G0W0@ωB97X-D3(BJ)//ωB97X-D3(BJ) run on gaseous AuMe3, name: trimethylgold (remark: not checked against measurements) finished: electron binding energy of occupied level 7, numbered downward from the highest with degenerate levels taken together = 13.2 eV, electron binding energy of occupied level 8, numbered downward from the highest with degenerate levels taken together = 13.5 eV, electron binding energy of occupied level 9, numbered downward from the highest with degenerate levels taken together = 13.6 eV, electron binding energy of occupied level 10, numbered downward from the highest with degenerate levels taken together = 13.8 eV, electron binding energy of occupied level 11, numbered downward from the highest with degenerate levels taken together = 15.4 eV, electron binding energy of occupied level 12, numbered downward from the highest with degenerate levels taken together = 21.3 eV
r2SCAN run on amorphous InGaZnO_x (In/Ga/Zn molar ratio 3/1/1), Ga atom (bonded to 4 O; 3.80 Å from the defect) at an O vacancy holding two H (charge 0; as two H on metals; the missing O was bonded to 4 In; nearest metals In at 2.1 Å, In at 2.2 Å, In at 2.4 Å, In at 2.6 Å and In at 3.8 Å) (remark: not checked against measurements; a learned potential made the glass; the structure isn't a minimum in HSE06; with the core hole its sign may differ) finished: initial-state contribution to the Ga 1s binding energy shift from the average over Ga atoms in the defect-free film = 0.42 eV, Ga 1s BE shift (initial state only, same atom, defective minus pristine) = 0.06 eV